Simulation summary

Q: What does r2SCAN meta-GGA give for ZrGaAl6 (Cmmm)?
A: The states at the Fermi level is 0.37 per eV per atom.

Q: What does r²SCAN+U give for La2NiPtO6 (C2/m)?
A: The sizes of spin moments (with spin-orbit coupling, Ni) is 1.66 μB.

Q: What does r²SCAN+rVV10 shifted to the HSE06 gap give for trigonal KNpPuCl6 (P-31c)?
A: The calculated onset above band gap is 0.02 eV, the onset of direct absorption at 10 per μm is 1.50 eV, the direct absorption at 589 nm is 3.0 per μm and the efficiency of an ideal solar cell 0.5 μm thick by direct absorption is 31.5 %.

Task: estimate the r2SCAN meta-GGA result for orthorhombic CaHfF6 (Cmme).
Answer: nearest neighbours (Hf–F) 2.01 Å and nearest neighbours (Ca–F) 2.30 Å

Task: estimate the r2SCAN meta-GGA result for YRh4O8 (R-3m).
Answer: field gradient Vzz (Y) -2.37 ×10²¹ V/m² and field gradient's asymmetry (Y) 0.00

Q: What does r²SCAN shifted to the HSE06 gap give for monoclinic TbPO4 (P2_1/c) (remark: 4f levels left out)?
A: The onset of direct absorption at 1 per μm is 8.00 eV, the calculated onset above band gap is 0.23 eV, the onset of direct absorption at 10 per μm is 8.28 eV, the direct absorption at 589 nm is 0.00 per μm and the efficiency of an ideal solar cell 0.5 μm thick by direct absorption is 0.0 %.

Task: estimate the r2SCAN meta-GGA result for Ho2Cr2C3 (C2/m).
Answer: electrons per atom (filled shells, Ho 5d) 2.0, electrons per atom (filled shells, Cr 3d) 5.0, band centre from the Fermi level (filled shells, Cr 3d) -2.77 eV, electrons per atom (filled shells, C 2p) 3.2 and band centre from the Fermi level (filled shells, C 2p) -3.62 eV

Task: estimate the r²SCAN+rVV10 result for rhombohedral Ba5La3S8 (R-3m).
Answer: formation energy -2.42 eV/atom